vanadium molybdenum oxide (V₂MoO₈) (Cmm2, orthorhombic), +1.5% uniaxial strain along [100], other dimensions held by evGW0@PBEsol (remark: doubtful: differences from other cells or methods may come from unequal k-meshes, smearings or other settings) -> calculated smallest direct gap 2.897 eV
nickel cobalt gallium oxide (Ni₂CoGaO₆) (R3, rhombohedral) by MACE-MPA-0 (machine-learned potential) -> volume 9.6 Å³ per atom
titanium arsenide (Ti₇As) (I4/mmm, tetragonal) by GFN1-xTB (tight binding) -> volume 17.4 Å³ per atom
yttrium rhodium gallium germanide (YRh₂GaGe) (P4/nmm, tetragonal), on the lattice of YRh2GaSi by PBEsol -> bulk modulus 176 GPa
Pb₂ZnS₂Se (Cmc2₁, orthorhombic) by r²SCAN -> formation energy -0.63 eV per atom
TiNbWRu3 (P4mm) by PBEsol -> formation energy -0.24 eV per atom
Sn₂HgSeTe₂ (Imm2, orthorhombic) by HSE06 -> density of states within about 0.2 eV of the Fermi level 0.287 states/eV per atom
intermetallic Mg₄LaIn₃ (P4/mmm, tetragonal) by HSE06 -> volume 26.4 Å³ per atom
nickel oxide (NiO₂) (I4₁/amd, tetragonal) by GAM -> density of states within about 0.2 eV of the Fermi level 0.771 states/eV per atom
rubidium mercury tin selenide (Rb₂HgSnSe₄) (I4̄2m, tetragonal) by PBEsol -> lowest optical phonon at the zone centre (negative if imaginary) 37.30 cm⁻¹, mean electronic relative permittivity 6.370, long-wavelength refractive index (mean over directions) 2.524
BaSiO3 (R-3m), +0.75% biaxial strain in the (0001) plane by TM -> hole mass (harmonic mean over directions) 1.833 m_e
LuF3 (Pm-3m) by PBEsol -> volume 19.4 Å³ per atom